r2SCAN shifted to the HSE06 gap run on Be2MgN2 (P-3m1, No. 164) finished: direct absorption edge (α = 1 μm⁻¹) = 6.59 eV, theoretical blueshift of the absorption onset from the bandgap = 1.19 eV, direct absorption edge (α = 10 μm⁻¹) = 7.24 eV, direct contribution to the absorption coefficient at 589 nm = 0.00 per μm, ideal solar cell efficiency η (thickness L = 0.5 μm, direct absorption) = 0.0 %
r2SCAN+rVV10 shifted to the HSE06 gap run on NaBaTbBr6 (P-31c) (remark: 4f levels left out) finished: direct absorption edge (α = 1 μm⁻¹) = 5.74 eV, theoretical blueshift of the absorption onset from the bandgap = 0.10 eV, direct absorption edge (α = 10 μm⁻¹) = 5.83 eV, direct contribution to the absorption coefficient at 589 nm = 0.00 per μm, ideal solar cell efficiency η (thickness L = 0.5 μm, direct absorption) = 0.0 %